Computed values

According to SevenNet-l3i5 (machine-learned potential), Cs2Cd2SnTe4 in C2/m has an atomic volume of 40 A^3/atom.

According to DFT-r2SCAN, the point defect Ca_{Pd} in TaPd in #129 (substituted fraction x = 1/16) has a substitutional energy of 3.2 eV.

At the r2SCAN+SOC level, the point defect V_{Ta}^{×} (site 2 of 5) in Ta11Nb in #12 (cell size N_atoms = 36) shows a DOS near E_F (about ±0.4 eV) of 1.252 states/eV per atom.

At the DFT-PBEsol level, the (110) face of Ta4Rh5In in #123 (d_slab = 6.1 Å) shows a WF of 4.6 eV.

At the DFT-HSE06 level, a (101) thin film of Pt4Ag (roughly 10 Å in thickness, a {531} face of the cubic parent, outermost platinum substituted with rhodium) (remark: doubtful) shows a highest spin moment of any atom of 1.443 μB.

According to DFT-PBEsol, NbMoW2 in #44 has an atomic volume of 16 A^3/atom.

According to DFT-HSE06, the (001) surface of TlCl in Fm-3m (12.7 Å film) has an average nearest-neighbor distance of 2.996 angstrom, a slab thickness between the outermost nuclei of 9.840 angstrom and a minimum nearest-neighbour distance of 2.992 angstrom.

At the DFT-PBEsol level, RhCo2NiAg2 in #1 shows an atomic volume of 13 A^3/atom.

At the r2SCAN+rVV10 level, the (110) face of ScIrGa2 in #63 (d_slab = 7.7 Å) shows a specific surface energy of 2.1 J/m².

According to BEEF-vdW, the (110) face of Pd4NiAl5 in #123 (d_slab = 4.2 Å) has a WF of 5.0 eV.

At the DFT-PBEsol level, the (001) surface of CePtZn in Pnma (4.0 Å film) shows a net spin moment of 0.3 Bohr magnetons per atom.

At the DFT-HSE06 level, Co substituting for Ga (site 2 of 3) in In3Ga3N4As2 in P3m1 (1 in 9) shows a substitutional energy of 0.0 eV.